First-principles data

[GW (G0W0@PBE)] Cd2SSe [P3m1]: calculated E_g = 1.54 eV
[HSE06@PBE] AlGaIn2P4 [P-4m2], ε_biax = -0.5% in the (001) plane: calculated lowest direct bandgap = 2.078 eV
[PBE] CGe2Si2Ta [P3m1]: formation enthalpy = 0.23 eV atom⁻¹
[RPBE+D3] zinc-blende GaP [F-43m], -1.2% biaxial strain in the (001) plane: hole effective mass (harmonic mean over directions) = 0.211 m0, energy difference ΔE with respect to the unstrained lattice = 2.598 meV per atom, half-trace of the in-plane stress tensor (compression negative) = -1.621 GPa [measured: unstrained GaP (cubic, F-43m): hole mass = 0.6 m_e]
[PBE+D3(BJ)] SSeW [Cm], -1.5% axial strain in the [010] direction: conduction-band effective mass = 0.49 m0
[HSEsol] C8PbSi7 [P3m1]: calculated E_g = 0.78 eV
[GFN1-xTB (tight binding)] zinc-blende GeSn: Hill shear modulus = 22.94 GPa, Young's modulus E in the Hill approximation = 61.58 GPa, stiffness matrix element C11 = 86.49 GPa, stiffness matrix element C12 = 54.33 GPa, stiffness matrix element C44 = 29.10 GPa
[LDA] AgLi2Sn [Fm-3m]: DOS near E_F (about ±0.2 eV) = 0.265 states/eV per atom, avg. Fermi velocity v_F = 11.32 10⁵ m/s, Hill shear modulus = 29.25 GPa, Young's modulus E in the Hill approximation = 75.88 GPa, stiffness matrix element C11 = 75.61 GPa, stiffness matrix element C12 = 55.76 GPa
[PBEsol] Cd8Se7Te [C2/m]: DOS near E_F (about ±0.4 eV) = 0.319 states/eV per atom
[PBE+D4] aluminum nitride (AlN), +3.6% (0001) biaxial strain, out-of-plane dimension fixed: calculated lowest direct bandgap = 3.477 eV [measured: unstrained AlN (hexagonal, P63mc): band gap = 6.28 eV (0 K)]
[WC] Ge2O6SnZr [I4mm] (remark: doubtful: it includes the strain energy of another functional's geometry): formation enthalpy = -1.79 eV atom⁻¹
[r²SCAN] HfMo [Pm-3m]: calculated E_g = 0.00 eV
[r²SCAN] AlHf2KO6 [P4/mmm] (remark: doubtful): hole effective mass (harmonic mean over directions) = 1.911 m0
[PET-OMat-S (machine-learned potential)] Fe3Co2Ni [P4/mmm], -1.5% biaxial strain in the (001) plane: cell volume per atom = 11.4 Å³/atom
[PBEsol] tungsten diselenide (WSe2), free-standing 2D crystal, cell parameters taken from WS2: ionization energy = 5.01 eV
[r²SCAN] CGeSi14 [P3m1], -0.8% axial strain in the [11-20] direction (remark: doubtful): DOS near E_F (about ±0.4 eV) = 0.057 states/eV per atom
[PBE] CsIKNO8 [I-4m2], +2.4% axial strain in the [110] direction: mean lateral strain ε_lat = -0.869 %
[MACE-MPA-0 (machine-learned potential)] CoIrNiSi6 [I4mm]: cell volume per atom = 14.0 Å³/atom
[LDA] Pb6S3SeTe2 [P3m1]: calculated E_g = 0.67 eV
[PBE] Mg6CdZnO8 [C2/m], +1.5% uniaxial strain along [100]: distance from Zn to its farthest first-shell neighbor = 2.304 Å, mean lateral strain ε_lat = -0.304 %
[PBE] indium phosphide (InP), ε_biax = +1% in the (001) plane: energy difference ΔE with respect to the unstrained lattice = 1.352 meV per atom, half-trace of the in-plane stress tensor (compression negative) = 0.822 GPa
[PBEsol] PbBaZr2O6 [P4/mmm], -2% uniaxial strain along [100]: calculated E_g = 3.20 eV
[PET-MAD-S 1.6 (machine-learned potential)] InN4Sc3 [P4/mmm] (remark: without LO-TO splitting): highest-frequency Γ mode without LO–TO splitting = 625 1/cm
[PBEsol] Br5Cs3Zn [I4/mcm]: conduction-band effective mass = 0.37 m0
[MS2] AlGa2In2P5 [C222] (remark: doubtful: it includes the strain energy of another functional's geometry): configurational energy (Imm2 ordering taken as zero) = 0.326 meV per atom
[LDA] BaBr4Sn [P4/nmm]: conduction-band effective mass = 0.55 m0
[PBE+D3(BJ)] CaZnF4 [Cmmm]: formation enthalpy = -3.10 eV atom⁻¹
[revPBE+U] monoclinic sodium manganese dioxide (remark: not the ground state): total magnetic moment per atom = 1.00 μ_B/atom
[PET-OMat-S (machine-learned potential)] AlGa2N3 [P-3m1], cell parameters taken from Sc2AlN3: stiffness matrix element C44 = 69.88 GPa
[HSE06] CdHgTe2 [P3m1], pressure: 4 GPa: calculated lowest direct bandgap = 0.676 eV
[rev-vdW-DF2] MgO2Sn [P4mm], cell parameters taken from CdSnO2 (remark: doubtful): conduction-band effective mass = 0.54 m0
[PBE] Ba2CoTe5Tm [Cmc21]: cell volume per atom = 35.5 Å³/atom